Calculated properties

Compound & Symmetry & Method & Remark & Result \\
\hline
NiCu5Ge2(1 1 2) surface & P4/mmm, tetragonal & RPBE & on (112), next to Cu and Ni & DFT-RPBE energy of side-by-side H2 dissociation products -0.42 eV \\
Sr2SiO4 & Pnma & HSE06 & - & theoretical smallest direct band-gap energy E_g,dir 5.28 eV \\
Mg3CdO4 & Cmmm & r2SCAN & - & electronic dielectric permittivity ε_el (r2SCAN meta-GGA) 3.54 \\
VO2Br & P2_1/m, monoclinic & the study of doping limits (r2SCAN+rVV10, against HSE06's band edges) & - & p-type doping limit above the VBM 0.93 eV; n-type Fermi-level pinning position below the conduction band edge -0.21 eV; lower of the n-type and p-type doping limits -0.21 eV \\